DFT results

monoclinic MgZnSSe in Cm, substitutional P impurity at the Se site (next to 4 Zn), with 11.1% phosphorus; HSE; theoretical largest energy gap near the Fermi level 2.574 eV; theoretical energy of the lowest unoccupied state relative to the highest occupied state 0.000 eV; maximum atom-resolved spin moment 0.217 μB
monoclinic Ba2Bi2S5 in C2/m; r²SCAN+SOC; average electron effective mass 0.40 m_e
monoclinic AuAg5Zn6 (1 0 0) surface in C2/m, 13.5 Å thick; r²SCAN (remark: doubtful: the k-mesh, or the interpolation on it, may be too coarse); workfunction 4.70 eV
tetragonal MgAg2GeSe4 in I-4; HSE; theoretical largest energy gap near the Fermi level 1.593 eV; theoretical energy of the lowest unoccupied state relative to the highest occupied state 1.593 eV